Simulation summary

Formula	System	Theory	Remark	E_VBM − E_vac for the upper half of the slab [eV]	Conduction band edge of the slab's upper half on the absolute (vacuum) scale [eV]
initially clean β-Si3N4(10-10) with 4.5 N/nm² replaced by Br (3 Br per N)	1.32 nm² supercell	HSE06//r2SCAN+rVV10	a rebuilt layer, which a real surface needn't reach	-6.98	-2.31